First-principles data

- amorphous form of Ga2O3, O atom (bonded to 3 Ga; 2.72 Å from the defect) at interstitial H (charge -1; as H on metal; nearest metals Ga at 1.5 Å, Ga at 3.0 Å, Ga at 3.1 Å, Ga at 3.1 Å and Ga at 3.2 Å): HSE06 on r2SCAN geometries (remark: such values missed their lab check; a learned potential made the glass; usually not the lowest form at this charge) ¹⁷O quadrupolar coupling constant C_Q 4.74 MHz
- gaseous TaCl3(NMe2)⁻, singlet, anion of: trichloro(dimethylamido)tantalum: B2GP-PLYP-D3(BJ)//ωB97X-D3(BJ) (remark: a ground state's spin is unsure) electronic energy difference (triplet minus singlet) 0.11 eV